First-principles data

crystal	system	functional	remark	energy relative to the adsorbed state O* [eV]
interstitially dissolved O in the subsurface region of CoSi(100) terminated by Co and Si	O adlayer at 5.1 at./nm² (4 at./cell), most weakly held atom buried at its energetically preferred site 2.15–4.3 Å down, rest of the layer still on the surface	RPBE on rescaled rev-vdW-DF2 geometries	the same calculation in rev-vdW-DF2 missed its lab check on pure metals	3.02